* Y$_{4}$ZnC$_{2}$S [P$\bar{6}$m2, no. 187]: DFT (r2SCAN) field gradient Vzz (Zn) -4.76 ×10²¹ V/m², field gradient's asymmetry (Zn) 0.00, quadrupole coupling size (Zn) 14.0 MHz, highest NQR line (Zn) 4.21 MHz, field gradient Vzz (C) 0.43 ×10²¹ V/m², field gradient's asymmetry (C) 0.00
* Mg-In-Al compound Mg$_{17}$InAl$_{11}$ [Cm, no. 8]: DFT (r2SCAN) field gradient Vzz (In) -2.07 ×10²¹ V/m², field gradient's asymmetry (In) 0.68, quadrupole coupling size (In) 38.7 MHz, highest NQR line (In) 6.19 MHz
* CsK$_{2}$TeF [P4/mmm, no. 123]: r2SCAN+rVV10 field gradient Vzz (Cs) -5.00 ×10²¹ V/m², field gradient's asymmetry (Cs) 0.00, quadrupole coupling size (Cs) 0.415 MHz, highest NQR line (Cs) 0.089 MHz, field gradient Vzz (K) -1.71 ×10²¹ V/m², field gradient's asymmetry (K) 0.00
* LaPdZn$_{2}$Si (lanthanum palladium zinc silicide) [Imm2, no. 44]: DFT (r2SCAN) field gradient Vzz (La) -4.14 ×10²¹ V/m², field gradient's asymmetry (La) 0.80, quadrupole coupling size (La) 20.6 MHz, highest NQR line (La) 4.12 MHz, field gradient Vzz (Pd) -4.89 ×10²¹ V/m², field gradient's asymmetry (Pd) 0.48
* Nb-Be compound NbBe$_{12}$ [I4/mmm, no. 139]: DFT (r2SCAN) field gradient Vzz (Nb) -1.65 ×10²¹ V/m², field gradient's asymmetry (Nb) 0.00, quadrupole coupling size (Nb) 12.7 MHz, highest NQR line (Nb) 2.12 MHz
* Ca2RuO4 [I4/mmm]: DFT (r2SCAN) field gradient Vzz (Ca) -3.34 ×10²¹ V/m², field gradient's asymmetry (Ca) 0.00, quadrupole coupling size (Ca) 3.29 MHz, highest NQR line (Ca) 0.705 MHz, field gradient Vzz (Ru) -1.58 ×10²¹ V/m², field gradient's asymmetry (Ru) 0.00
* LaAuIn2 [Cmcm]: DFT (r2SCAN) field gradient Vzz (La) 6.43 ×10²¹ V/m², field gradient's asymmetry (La) 0.25, quadrupole coupling size (La) 32.0 MHz, highest NQR line (La) 6.82 MHz, field gradient Vzz (In) 4.86 ×10²¹ V/m², field gradient's asymmetry (In) 0.16
* ZrNi5Si2 [Immm]: DFT (r2SCAN) field gradient Vzz (Zr) -5.40 ×10²¹ V/m², field gradient's asymmetry (Zr) 0.62, quadrupole coupling size (Zr) 23.0 MHz, highest NQR line (Zr) 6.47 MHz, field gradient Vzz (Si) 2.24 ×10²¹ V/m², field gradient's asymmetry (Si) 0.09
* Na$_{2}$BeB$_{2}$O$_{5}$ [C2/c, no. 15]: DFT (r2SCAN) field gradient Vzz (Na) -1.18 ×10²¹ V/m², field gradient's asymmetry (Na) 0.71, quadrupole coupling size (Na) 2.96 MHz, highest NQR line (Na) 1.60 MHz, field gradient Vzz (Be) 0.107 ×10²¹ V/m², field gradient's asymmetry (Be) 0.99
* MgTiRh [P4/nmm]: DFT (r2SCAN) field gradient Vzz (Mg) 0.46 ×10²¹ V/m², field gradient's asymmetry (Mg) 0.00, quadrupole coupling size (Mg) 2.19 MHz, highest NQR line (Mg) 0.657 MHz, field gradient Vzz (Ti) 2.06 ×10²¹ V/m², field gradient's asymmetry (Ti) 0.00
* BaSrTa2O7 [Immm]: DFT (r2SCAN) field gradient Vzz (Ba) -16.5 ×10²¹ V/m², field gradient's asymmetry (Ba) 0.57, quadrupole coupling size (Ba) 94.3 MHz, highest NQR line (Ba) 49.7 MHz, field gradient Vzz (Ta) -14.6 ×10²¹ V/m², field gradient's asymmetry (Ta) 0.49
* Mg$_{2}$AlO$_{2}$(BO$_{3}$) [Pbam, no. 55]: DFT (r2SCAN) field gradient Vzz (Al) 2.37 ×10²¹ V/m², field gradient's asymmetry (Al) 0.68, quadrupole coupling size (Al) 8.40 MHz, highest NQR line (Al) 2.34 MHz, field gradient Vzz (B) 2.73 ×10²¹ V/m², field gradient's asymmetry (B) 0.10
* C$_{14}$H$_{17}$NO$_{2}$S$_{3}$ [P$\bar{1}$, no. 2]: r2SCAN+rVV10 field gradient Vzz (N) -9.07 ×10²¹ V/m², field gradient's asymmetry (N) 0.17, quadrupole coupling size (N) 4.48 MHz, highest NQR line (N) 3.55 MHz
* LaYZn2Ge2 [P63/mmc]: DFT (r2SCAN) field gradient Vzz (La) 5.66 ×10²¹ V/m², field gradient's asymmetry (La) 0.00, quadrupole coupling size (La) 28.2 MHz, highest NQR line (La) 6.04 MHz, field gradient Vzz (Zn) 2.87 ×10²¹ V/m², field gradient's asymmetry (Zn) 0.00
* Ba$_{3}$Y$_{3}$ScTe$_{8}$ (barium yttrium scandium telluride) [R$\bar{3}$m, no. 166]: r2SCAN+rVV10 field gradient Vzz (Ba) -4.54 ×10²¹ V/m², field gradient's asymmetry (Ba) 0.21, quadrupole coupling size (Ba) 25.9 MHz, highest NQR line (Ba) 13.1 MHz, field gradient Vzz (Y) 0.84 ×10²¹ V/m², field gradient's asymmetry (Y) 0.18
* LaPt2CuAl [I-4m2]: DFT (r2SCAN) field gradient Vzz (La) 8.55 ×10²¹ V/m², field gradient's asymmetry (La) 0.00, quadrupole coupling size (La) 42.6 MHz, highest NQR line (La) 9.13 MHz, field gradient Vzz (Cu) 0.42 ×10²¹ V/m², field gradient's asymmetry (Cu) 0.00
* La$_{6}$Sb$_{4}$O$_{12}$Te$_{3}$ [Fd$\bar{3}$m, no. 227]: DFT (r2SCAN) field gradient Vzz (La) -15.5 ×10²¹ V/m², field gradient's asymmetry (La) 0.84, quadrupole coupling size (La) 77.4 MHz, highest NQR line (La) 15.3 MHz, field gradient Vzz (Sb) -32.3 ×10²¹ V/m², field gradient's asymmetry (Sb) 0.00
* Ta-W-Mo compound Ta$_{2}$W$_{3}$Mo$_{2}$ [C2/m, no. 12]: DFT (r2SCAN) field gradient Vzz (Ta) -1.98 ×10²¹ V/m², field gradient's asymmetry (Ta) 0.15, quadrupole coupling size (Ta) 152 MHz, highest NQR line (Ta) 32.4 MHz, field gradient Vzz (Mo) 1.47 ×10²¹ V/m², field gradient's asymmetry (Mo) 0.08
* Sc$_{6}$Sb$_{2}$P [P$\bar{6}$2m, no. 189]: DFT (r2SCAN) field gradient Vzz (Sb) -1.04 ×10²¹ V/m², field gradient's asymmetry (Sb) 0.28, quadrupole coupling size (Sb) 13.7 MHz, highest NQR line (Sb) 4.04 MHz, field gradient Vzz (P) -3.01 ×10²¹ V/m², field gradient's asymmetry (P) 0.05
* Sc4GaAl3 [R-3m]: DFT (r2SCAN) field gradient Vzz (Ga) -0.23 ×10²¹ V/m², field gradient's asymmetry (Ga) 0.00, quadrupole coupling size (Ga) 0.944 MHz, highest NQR line (Ga) 0.472 MHz
* Yb$_{2}$RuH$_{6}$ (ytterbium ruthenium hydride) [Fm$\bar{3}$m, no. 225]: DFT (r2SCAN) field gradient Vzz (Yb) 0.00 ×10²¹ V/m², field gradient Vzz (Ru) 0.00 ×10²¹ V/m², field gradient Vzz (H) 0.77 ×10²¹ V/m², field gradient's asymmetry (H) 0.00, quadrupole coupling size (H) 0.053 MHz, highest NQR line (H) 0.040 MHz
* Hf-Zr-Pd compound HfZrPd [I4mm, no. 107]: DFT (r2SCAN) field gradient Vzz (Hf) 9.15 ×10²¹ V/m², field gradient's asymmetry (Hf) 0.00, quadrupole coupling size (Hf) 746 MHz, highest NQR line (Hf) 160 MHz, field gradient Vzz (Zr) 2.59 ×10²¹ V/m², field gradient's asymmetry (Zr) 0.00
* Mg$_{2}$NbBO$_{6}$ [Pnma, no. 62]: DFT (r2SCAN) field gradient Vzz (Mg) -0.65 ×10²¹ V/m², field gradient's asymmetry (Mg) 0.80, quadrupole coupling size (Mg) 3.13 MHz, highest NQR line (Mg) 0.855 MHz, field gradient Vzz (Nb) 9.83 ×10²¹ V/m², field gradient's asymmetry (Nb) 0.71
* ScIr$_{3}$Si$_{7}$ (scandium iridium silicide) [R$\bar{3}$c, no. 167]: DFT (r2SCAN) field gradient Vzz (Sc) 1.35 ×10²¹ V/m², field gradient's asymmetry (Sc) 0.00, quadrupole coupling size (Sc) 7.16 MHz, highest NQR line (Sc) 1.53 MHz